Calculated properties

amorphous In-Zn-O with In:Zn = 1:2, O atom (neighbours Zn at 1.98 Å (which has 4 O), In at 2.12 Å (5 O), In at 2.21 Å (4 O); 3.75 Å from the defect) at an O vacancy holding one H (charge -1; as H on metal; the missing O was bonded to 3 In and 1 Zn; nearest metals In at 2.2 Å, In at 2.2 Å, Zn at 2.3 Å, In at 2.3 Å and In at 3.1 Å) by r²SCAN (remark: not checked against measurements; a learned potential made the glass; it may ionize in a larger cell; metals trap two of the electrons, and in HSE06 such forms are almost never as stable as charge +1; without the cell's charged background, about 0.2 eV higher per unit of positive charge; with the core hole its sign may differ) => O 1s binding energy shift without final-state effects, relative to the O average in the defect-free film -0.40 eV, initial-state ΔBE(O 1s) vs. the same atom without the defect -0.42 eV
H3PO4-induced splitting of InCl2(H2O)-AsH2 (InAs model cluster) at its In–As bond under aqueous conditions, pathway with the entering group first bound to the metal, at 1 M etchant with 3 more explicit waters by ωB97M-V/SMD//B3LYP-D4 (remark: this method missed its lab check; includes the metal's uptake of water; the metal may hold too few waters) => electronic energy of the post-reactive complex measured from the reactants at infinite separation -63.2 kJ/mol
interstitial H in non-crystalline In-Al oxide of metal ratio In:Al = 2:1, per-site values, averaged by HSE06 (relaxed in HSE06) + transition-state theory with r²SCAN prefactors (remark: a learned potential made the glass; not checked against measurements; only 6 of 12 sites gave a value; in r2SCAN it would probably ionise first at most sites; a larger cell would probably lower r2SCAN's barrier at some sites) => log₁₀ Γ (Γ in s⁻¹), minimum-barrier hop from metal-bonded H to hydroxyl, charge -1, T = 100 °C -0.4, log₁₀ Γ (Γ in s⁻¹), minimum-barrier hop from metal-bonded H to hydroxyl, charge -1, T = 250 °C 3.4, log₁₀ Γ (Γ in s⁻¹), minimum-barrier hop from metal-bonded H to hydroxyl, charge -1, T = 400 °C 5.6
NiSi2, open step along [11-2] on the (111) surface, fluorite structure, unreconstructed, terrace ending in a whole Si-Ni-Si layer, one layer high, from the vicinal (375) surface with terraces 9.5 Å wide, third lowest-energy edge termination in PBEsol at midway chemical potentials, whose least coordinated atom is Ni with 4 neighbours, with 1 fewer Si atom per period than the crystal and its terraces would have, mean over the Si atoms with 9 neighbours within 2.80 Å by PBEsol => z − z_bulk (z along the outward normal of the vicinal surface) 0.04 Å, average bond length change relative to bulk -0.2 %
α-Al2O3, (C(Al)–Ca(Al)) defect complex, energetically preferred configuration in each charge state by r²SCAN (remark: not checked against measurements) => relaxation volume in charge state 0 13.2 Å³, dE_f/dε for biaxial strain in the (001) plane, tension positive, q = 0 -317 meV/%, minimum ∂E_form/∂ε over orientations, uniaxial tension along [100] with lateral relaxation, charge state 0 -155 meV/%, strain sensitivity of the defect formation energy under [100] uniaxial tensile stress, signed maximum over orientations (q = 0) -74 meV/%
C on O's site in a stack of amorphous Al2O3 between TiN(001) electrodes with 5.2 more O per nm², 8.7 Å from the electrode's outer plane at interface 1, in the amorphous Al2O3, at a site bonded to 3 Al, 8.6×10¹³ per cm² by LAK (remark: one site in one model; includes another atom's leaving its site) => defect charge q for the Fermi level at that of the electrode 2 e, electron transfer to the electrode from the defect (QTAIM/Bader), number of electrons 0.73, Bader charge on C -0.29 e
Zr_W in WSi2(112) (tetragonal, Si-terminated, site depth 5.1 Å) by r²SCAN+rVV10 on rescaled rev-vdW-DF2 geometries (remark: the same calculation in rev-vdW-DF2 missed its lab check on pure metals) => energy to replace one tungsten atom with zirconium using the elemental solids as reservoirs 0.59 eV
the aqueous cleavage of the Si-O bond of Si(CH3)2-O in the ring Si(CH3)2O(SiH2O) (a cluster model of a low-k organosilicate) by water (helped by H3PO4), 3 further explicit waters, etchant at 1 mol/L, associative path by PBE0-D3(BJ)/SMD//B3LYP-D4 (remark: this method missed its lab check) => largest free energy barrier at 25 °C measured from the reactants or any preceding minimum 44.1 kJ/mol, log10 of the pseudo-first-order Eyring rate constant per bond in s⁻¹ at 25 °C and 1 mol/L etchant 5.1